Simulation summary

We ran r2SCAN on a Ga atom (bonded to 4 O; 3.66 Å from the defect) at an O vacancy (charge 0; the missing O was bonded to 2 In and 1 Ga; nearest metals In at 1.4 Å, Ga at 1.7 Å, In at 2.2 Å, Ga at 3.7 Å and Ga at 3.7 Å) in InGaZnO4 (amorphous) (remark: such values missed their lab check; a learned potential made the glass) and found that its nuclear quadrupole coupling constant C_Q of ⁷¹Ga is 10.2 MHz and its EFG asymmetry parameter η is 0.41.